Calculated properties

dimolybdenum carbide (Pbcn, orthorhombic), vacancy-mediated Pt diffusion, Mo-site substitution plus Mo vacancy, a < c < b cell convention
functional: r2SCAN
remark: this method missed its lab check
extrinsic diffusion activation energy (fixed vacancy concentration): 2.27 eV

zirconium carbide (Fm-3m, cubic), vacancy-mediated Co diffusion, occupying the C lattice site, associated with a missing C atom
functional: optB86b-vdW on r²SCAN geometries
remark: the same calculation in r2SCAN missed its lab check
extrinsic diffusion activation energy (fixed vacancy concentration): 1.72 eV